DFT results

r2SCAN+SOC run on RhV2W (P4/mmm) finished: D(E) averaged from about 0.2 eV below to about 0.2 eV above E_F = 1.075 states/eV per atom
HSE12s run on Sr4Ag (I4/m) finished: calculated band gap = 0.0 eV
LDA run on Mg4NbPd5 (P4/mmm) finished: D(E) averaged from about 0.4 eV below to about 0.4 eV above E_F = 0.419 states/eV per atom
HSE06 run on NTi6 (C2/m), W substitutional on Ti, substitution level 1/24 finished: D(E) averaged from about 0.4 eV below to about 0.4 eV above E_F = 0.515 states/eV per atom
r²SCAN run on AgMnPt2 (P4/mmm), neutral antisite Ag on the Mn sublattice, 32-atom simulation cell finished: D(E) averaged from about 0.4 eV below to about 0.4 eV above E_F = 0.459 states/eV per atom, DOS spin polarization near E_F = -2.08 %, cell spin magnetic moment = 4.529 Bohr magnetons, largest on-site spin moment = 4.111 Bohr magnetons
r²SCAN run on Co5NiSe8 (I-4m2) finished: lattice parameter along the a axis = 6.936 angstrom, cell length c = 9.809 angstrom
PBEsol run on GeHfTi (I4/mmm) finished: D(E) averaged from about 0.2 eV below to about 0.2 eV above E_F = 0.863 states/eV per atom, polycrystalline shear modulus in the Voigt-Reuss-Hill approximation = 70.11 GPa, polycrystalline Young's modulus (Hill) = 180.5 GPa, elastic stiffness coefficient c11 = 186.1 GPa, elastic stiffness coefficient c12 = 135.4 GPa, elastic stiffness coefficient c13 = 84.50 GPa
PBEsol run on AlB5P5As (Pm), neutral P vacancy (site 3 of 5), 24-atom cell, from the pure elements (remark: doubtful: the cell, or its vacuum, may be too small for this result) finished: formation energy E_f = 3.9 eV
PBEsol+DMFT run on Nb3VTe8 (R-3m), sheet, 1 layer (remark: not the ground state) finished: largest local d moment surviving at long times in the paramagnet = 1.992 Bohr magnetons, largest instantaneous d-shell magnetic moment = 2.542 Bohr magnetons
HISS run on Ga2Pd2YZn (P-3m1) finished: D(E) averaged from about 0.2 eV below to about 0.2 eV above E_F = 0.343 states/eV per atom
HISS run on InGaAlP3 (Cc), (010) surface, 11.9 Å film finished: conduction band minimum below the vacuum level = 3.8 eV
PET-MAD-S 1.6 (machine-learned potential) run on ZrNbV4 (F-43m), Ti substituting for Zr, 1 in 4 finished: ΔE_sub = -0.1 eV
HSE06 run on H2Hf2Pd(101) slab (I4/mmm), 9.2-Å-thick slab (remark: doubtful: it includes the strain energy of another functional's geometry) finished: specific surface energy = 1.9 J/m2
PBEsol run on BiSb3Te6 (C2) finished: lattice parameter along the a axis = 7.562 angstrom, lattice parameter b = 22.45 angstrom, cell length c = 4.411 angstrom
r²SCAN run on SrNi2Al9 (P6/mmm) finished: lattice parameter along the a axis = 7.862 angstrom, cell length c = 3.921 angstrom
LDA run on BBrMg2N2(001) slab (C2/c), 12.2-Å-thick slab finished: ionization energy = 6.2 eV
vdW-DF-cx run on Ba2ZnSe3 (Pnma) finished: calculated max. energy gap near E_F = 1.849 eV, calculated E_gap (HOMO-LUMO) = 1.849 eV
r2SCAN+D3(BJ) run on MoS2Te2W (P21/m), P substitutional on S (next to 3 W), substitution level 1/8 finished: lattice parameter along the a axis = 6.058 angstrom, lattice parameter b = 3.268 angstrom, cell length c = 14.35 angstrom, average bond length at the dopant site (3 nearest neighbors) = 2.421 angstrom, lattice volume change on a per-atom basis = 0.724 %
r²SCAN run on La2PdSi3 (P6/mmm), Pb substitutional on Si, substitution level 1/12 finished: lattice parameter along the a axis = 8.432 angstrom, cell length c = 4.418 angstrom, average bond length at the dopant site (3 nearest neighbors) = 2.620 angstrom, lattice volume change on a per-atom basis = 2.854 %
LDA run on CGa2Mo2 (P63/mmc) finished: D(E) averaged from about 0.4 eV below to about 0.4 eV above E_F = 0.436 states/eV per atom
PET-OMat-S (machine-learned potential) run on HgMg2Te4Zn (Pmm2) finished: ΔH_f = -0.6 eV/atom
HSE06 run on CdCs2K2P2(11-20) slab (R-3m), 8.6-Å-thick slab finished: calculated band gap = 0.9 eV
PBEsol+DMFT run on AsGa2Ti6(10-10) slab (P-62m), 6.0-Å-thick slab finished: largest local d moment surviving at long times in the paramagnet = 0.673 Bohr magnetons, largest instantaneous d-shell magnetic moment = 1.771 Bohr magnetons, quasiparticle mass enhancement 1/Z = 1.455
MS-PBEl run on ScMnS2 (P4/mmm) finished: V/N = 18 Å3/atom